Simulation summary

Compound	Space group	Functional	Result
trigonal F<sub>6</sub>GeRb<sub>2</sub>	-	DFT (r2SCAN)	energy offset between the first and second valence bands 0.00 eV
Mg<sub>6</sub>Sn<sub>2</sub>Sr	P4/mmm, tetragonal	DFT (r2SCAN)	imaginary part of the dielectric constant due to interband transitions at 3 eV 10; imaginary part of the dielectric constant due to interband transitions at 5 eV 2.5
As<sub>2</sub>Te<sub>6</sub>Ti	C2/m, monoclinic	r²SCAN+rVV10	shortest Ti–Te bond length 2.75 angstrom; shortest As–Te bond length 2.81 angstrom
CdF<sub>2</sub>O<sub>2</sub>Pb<sub>2</sub>	C2/m, monoclinic	r²SCAN+rVV10	average Bader volume of Pb 24.7 Å^3; average Bader volume of Cd 15.0 Å^3; average Bader volume of O 14.3 Å^3; average Bader volume of F 14.4 Å^3